monoclinic ThSrNa₂Te₄ [P2/m], Sb(Te) defect (next to 3 Na, 1 Sr and 2 Th), on 1 of 16 sublattice sites by MACE-MPA-0 (machine-learned potential) -> substitution energy 1.63 eV
hexagonal AgDySi [P6̄2m], (101̄0) surface, 6.0 Å thick film by DFT-PBEsol -> spin polarisation near the Fermi level -83.45 %, highest spin magnetic moment among all atomic sites 4.769 μB
orthorhombic Bi₂In₂CuAg [F222] by DFT-r2SCAN -> lattice parameter a 5.623 Å, b-axis lattice constant 9.857 Å, cell parameter along the c axis 10.23 Å, mass per unit volume 9.591 g cm⁻³, ⟨dNN⟩ 2.941 Å, minimum interatomic distance 2.812 Å
tetragonal Pd₄Pt₅Ru [P4/mmm], (1 1 0) surface, 5.8 Å thick film by DFT-HSE06 -> D(E) averaged from about 0.2 eV below to about 0.2 eV above EF 0.765 states/eV per atom
trigonal Nb₂CSe₂ [P3̄m1], two-dimensional structure, 1L nanosheet by r2SCAN+D3(BJ) -> work function Φ 5.21 eV
hexagonal ZnAu₃ [P6̄m2], (112̄0) surface, 4.4 Å thick film by DFT (LDA) -> calculated Eg 0.00 eV
trigonal SnInYBr₆ [P312], (112̄0) surface, 14.8 Å thick film by DFT-r2SCAN -> surface energy γ 0.17 J/m²
MgV2Rh3 [P4/mmm] by SevenNet-0 (machine-learned potential) -> V/N 14.4 Å³/atom
Ni6InSb [P-6m2], neutral Ni vacancy (site 1 of 2), 24-atom cell by DFT-r2SCAN -> D(E) averaged from about 0.4 eV below to about 0.4 eV above EF 0.881 states/eV per atom
hexagonal In₃CuPt₂La₃ [P6̄2m] by SevenNet-l3i5 (machine-learned potential) -> lowest zone-centre optic mode frequency (negative when imaginary) 59.03 1/cm
orthorhombic Pd₄Te [Fdd2], (0 1 0) surface, 9.9 Å thick film by DFT-PBEsol -> ⟨dNN⟩ 2.645 Å, slab thickness between the outermost nuclei 8.851 Å, minimum interatomic distance 2.616 Å
monoclinic Ge₂Bi₃SbTe₈ [Pm] by r2SCANh -> calculated Eg 1.02 eV
orthorhombic Ti₂Hf₃C₂N₃ [Imm2], (0 1 0) surface, 4.5 Å thick film by DFT-PBEsol (remark: doubtful) -> D(E) averaged from about 0.2 eV below to about 0.2 eV above EF 0.353 states/eV per atom
orthorhombic Al₂AsSb [Amm2] by DFT-r2SCAN -> D(E) averaged from about 0.4 eV below to about 0.4 eV above EF 0.313 states/eV per atom
tetragonal Mo₃V₅ [P4/mmm], (1 1 0) surface, 4.3 Å thick film by DFT-r2SCAN -> surface energy γ 2.84 J/m²
trigonal Al₅GaAs₅Sb [P3m1], neutral V(As) defect (site 2 of 5), 48-atom simulation cell by DFT-r2SCAN -> mean outward relaxation of the nearest neighbours around the defect -0.198 Å, largest displacement of a host atom 0.553 Å